DFT results

crystal; space group; case; functional; remark; γ_surf [J m-2]
Sc2Ca3O6 (10-11) surface; R-3c; -; r²SCAN; may be polar; 1.31
AgInCr4S8; F-43m; (100) surface; r²SCAN; -; 0.62
GaPt2CoFe4 (001) surface; P4/mmm; -; r²SCAN; -; 2.19
RhCaF6 (2-1-16) surface; R-3; -; r²SCAN; -; 0.45
GaNi2Mn2As (10-1) surface; P21/m; -; r²SCAN; -; 1.22
Lu3RhO6; P21/c; (010) surface; r²SCAN+rVV10; -; 1.81
CuAl2-type Fe2B (310) surface; -; -; r²SCAN; -; 2.98
Ni9Ge; P4/m; (100) surface; r²SCAN; -; 2.19